Computed values

[DFT (PBEsol)] ordered Sc0.6In0.2Al0.2N (Cm, no. 8), +3.6% biaxial strain in the (100) plane, other dimensions held: electron band mass = 0.49 m_0
[DFT (r2SCAN)] Pb2SnTiO6 (Amm2, no. 38): electron band mass = 0.37 m_0
[DFT (PBE)] ZrSiO4 (F-43m, no. 216): electron band mass = 0.67 m_0
[PBE+D3(BJ)] WSSe (P-6m2, no. 187) (remark: doubtful): electron band mass = 0.44 m_0
[SCAN] B5P3As2 (R3m): electron band mass = 0.31 m_0
[DFT-LDA] Al2B2N3As (Pmm2), on the lattice of Al2B2N3P: electron band mass = 0.31 m_0
[DFT (PBE)] Sc2YAl2N5 (C2/m, no. 12) (remark: doubtful): electron band mass = 0.33 m_0
[DFT-LDA] ordered ZnGa0.5Al1.5O4 (Cm, no. 8): electron band mass = 0.32 m_0
[DFT (PBE)] CuBiO2 (P3m1, no. 156), at 4 GPa: electron band mass = 0.52 m_0
[GLLB-SC] ordered Sn0.25Ge0.25Si0.5O2 (P1, no. 1), +1% biaxial strain in the (001) plane: electron band mass = 0.77 m_0
[DFT (PBE)] baddeleyite-type HfO2: electron band mass = 1.47 m_0
[revTPSS] LaHfNO2 (Pmma, no. 51), at 3 GPa: electron band mass = 0.49 m_0
[DFT (PBEsol)] ZrHfO4 (P21): electron band mass = 1.33 m_0
[DFT (r2SCAN)] LaScBr4Cl2 (Pm), +0.75% uniaxial strain along [001] (remark: doubtful): electron band mass = 2.00 m_0
[DFT (PBE)] BaS2 (C2/c), +6.75% shear strain between [100] and [010] (remark: doubtful): electron band mass = 0.47 m_0
[DFT (r2SCAN)] LuScSi2O7 (C2): electron band mass = 2.17 m_0
[DFT (r2SCAN)] MgTaNbO6 (P-42_1m, no. 113), -3% biaxial strain in the (100) plane: electron band mass = 1.42 m_0
[r2SCAN+D3(BJ)] ordered ZnSn0.5Si0.5O3 (R3, no. 146): electron band mass = 0.29 m_0
[DFT (PBE)] ScBN2 (P3m1), at 5 GPa (remark: doubtful): electron band mass = 0.98 m_0
[DFT (r2SCAN)] ordered CsAl0.5Ga0.5S2 (C2, no. 5), +1.2% biaxial strain in the (001) plane: electron band mass = 0.39 m_0
[DFT (r2SCAN)] BiSbSe2Te (R3m, no. 160): electron band mass = 0.14 m_0
[DFT (PBEsol)] Sr2ScTaO6 (C2/c, no. 15): electron band mass = 0.67 m_0
[DFT (PBEsol)] SnHfO4 (P-42_1m, no. 113): electron band mass = 0.39 m_0
[rev-vdW-DF2] 2H-MoTe2 (P63/mmc), -0.75% biaxial strain in the (0001) plane: electron band mass = 0.47 m_0